Simulation summary

optB88-vdW predicts that W6PdIr [#200] has a heat of formation of 0.10 eV/atom. vdW-DF3-opt2 predicts that an atomically thin sheet of AuHS [#39] (3 layers) has a valence band maximum below the vacuum level of 4.81 eV. rev-vdW-DF2 gives a (100) slab of SrZn2Ge2 [#129] (4.3 Å film) (remark: doubtful: it includes the strain energy of another functional's geometry) a specific surface energy of 0.84 J/m2. LDA gives Nb2Fe3Co [#166] a near-Fermi-level density of states (DOS, window half-width ≈ 0.4 eV) of 1.575 states/eV per atom, a degree of spin polarisation around E_F of -6.85 % and a maximum local spin moment of 1.122 μB.